Computed values

PBEsol+DMFT predicts that hexagonal SrTiB<sub>4</sub> in #191 has a highest long-lived on-site d-electron moment in the paramagnetic (PM) phase of 0.031 Bohr magnetons, a max. d-shell μ<sub>inst</sub> of 1.515 Bohr magnetons and a quasi-particle mass in units of the bare band mass of 1.037.
PBEsol+DMFT gives tetragonal RhCo<sub>3</sub>Ag<sub>3</sub>Pt in #115 a highest long-lived on-site d-electron moment in the paramagnetic (PM) phase of 1.803 Bohr magnetons and a max. d-shell μ<sub>inst</sub> of 1.947 Bohr magnetons.